Task: estimate the r²SCAN+rVV10 result for a C atom (in C12H13Ru; bonded to H and 2 C, and to 2 Ru of the surface; one of 2 alike) of reacted (benzene)(1,3-cyclohexadiene)ruthenium (split into C12H13Ru (on Ru) and H (on Ru)) on bare Ru(0001) (coverage 0.99 per nm²) (remark: other products may be lower).
Answer: bonded C–H distance 1.14 angstrom, shortest C–C bond 1.45 angstrom, longest C–C bond length 1.47 angstrom, shortest C–Ru bond length to the surface 2.14 angstrom, C-Ru bond length to surface (max) 2.36 angstrom and vertical distance above the highest heavy atom of the adsorbate-free surface 1.9 angstrom

Task: estimate the r²SCAN on HSE06 geometries result for a B–C defect pair (B$_{Si}$–C$_{i}$) in 4H-SiC [P6$_3$mc, hexagonal] (4H polytype, charge 0, spin 1/2, on the hexagonal site of Si, about Cs symmetry, nucleus: C with 1 B at 1.58 Å and 3 Si at 1.86 to 1.95 Å, 2.49 Å from the atom with the most spin, mean of 2 alike) (remark: in a test radical the isotropic part was over 25% off the all-electron value).
Answer: carbon-13 contact hyperfine coupling 50.4 MHz and dipolar ¹³C hyperfine coupling constant T (A∥ = a$_{iso}$ + 2T) 3.44 MHz

Task: estimate the ωB97M-V//PBE0-D3(BJ) result for the gas-phase reaction AlEtCl2 → AlCl2 + Et (remark: not checked against measurements).
Answer: ΔH$_{diss}$(298 K) of the bond 334.4 kJ/mol, ΔG$_{rxn}$ at 298 K and 1 bar 281 kJ/mol, ΔG$_{rxn}$ at 500 K and 1 bar 244 kJ/mol and ΔG$_{rxn}$ at 700 K and 1 bar 207 kJ/mol

Task: estimate the optB88-vdW//r²SCAN+rVV10 result for the reaction O-[C4H12NSi]* + MoF6 → O-MoF5* + [C4H12NSi]F at a full inhibitor layer of bis(dimethylamino)dimethylsilane (bound by SiMe2(NMe2)2 + H* → SiC4H12N* + C2H7N; 2.1 per nm²) on a-SiO$_2$ with a surface OH coverage of 4.1 per nm² (1.45 nm² cell) (remark: not checked against measurements; one patch of a glass that a learned potential made; the slab has a lower form).
Answer: energy of the transition state with respect to the separated reactants 1.28 eV, energy barrier with respect to the adsorbed state 2.10 eV and reaction energy with the products still adsorbed, referenced to the separated reactants -0.05 eV

Task: estimate the r2SCAN meta-GGA result for an In atom (neighbours O at 2.07, 2.13, 2.16, 2.17 and 2.22 Å; nearest metal Ga at 2.97 Å; 5.39 Å from the defect) at an O vacancy holding one H (charge 0; as H on metal; the missing O was bonded to 2 Ga and 1 Zn; nearest metals Zn at 1.4 Å, Ga at 1.9 Å, Ga at 2.3 Å, Zn at 3.1 Å and Zn at 3.7 Å) in amorphous 1:3:2 indium-gallium-zinc oxide (remark: not checked against measurements; a learned potential made the glass; this method's Ga and In couplings were 30 to 70% too small in two measured radicals; the isotropic part lacks core polarization; this form is never the stable one in HSE06).
Answer: isotropic hyperfine constant A$_{iso}$ of ¹¹⁵In 36.8 MHz, A$_{min}$(¹¹⁵In) (hyperfine principal value of smallest magnitude) 34.6 MHz, ¹¹⁵In hyperfine coupling tensor principal component (intermediate in magnitude) 34.7 MHz and principal hyperfine parameter A$_{ii}$ of ¹¹⁵In (largest in magnitude) 41.2 MHz

Task: estimate the optB88-vdW//r²SCAN+rVV10 result for the reaction O-H* + HfCl4 → O-HfCl3* + HCl at a full inhibitor layer of bis(dimethylamino)dimethylsilane (bound by SiMe2(NMe2)2 + H* → SiC4H12N* + C2H7N; 2.0 per nm²), less one molecule per cell, on a-TiO$_2$ with a surface OH coverage of 4.1 per nm² (1.46 nm² cell) (remark: not checked against measurements; from a constrained structure, not a true saddle; one patch of a glass that a learned potential made).
Answer: energy of the transition state with respect to the separated reactants -1.41 eV, energy barrier with respect to the adsorbed state 0.40 eV and inhibitor-induced shift in transition-state energy (inhibited minus uninhibited surface, each at its best site) -0.03 eV

Task: estimate the transition-state theory on optB88-vdW//r²SCAN+rVV10 result for the reaction Hf(NMe2)4 → Hf(NMe2)3* + NMe2* (Hf(NMe2)4 = tetrakis(dimethylamido)hafnium) at a full inhibitor layer of methanethiol (bound by MeSH → CH3S* + ½ H2; 8.1 per nm²) on clean W(110) (1.48 nm² cell, gas at 10 Pa) (remark: not checked against measurements; from a constrained structure, not a true saddle; with estimated vibrations).
Answer: log10 of the forward rate constant from the adsorbed state (s⁻¹) at 250 °C -42.7

Task: estimate the HSE06 on r²SCAN geometries result for an In atom (with a share of the trapped electrons; neighbours O at 2.07, 2.12, 2.20, 2.39 and 2.51 Å; nearest metal In at 2.87 Å; 1.84 Å from the defect) at an O vacancy (charge 0; the missing O was bonded to 4 In; nearest metals In at 1.6 Å, In at 1.8 Å, In at 2.2 Å, In at 2.5 Å and In at 3.6 Å) in amorphous In2O3 (remark: such values missed their lab check, which had only other elements; a learned potential made the glass).
Answer: C_Q (e²qQ/h) of ¹¹⁵In -254 MHz and quadrupolar asymmetry parameter η$_Q$ 0.46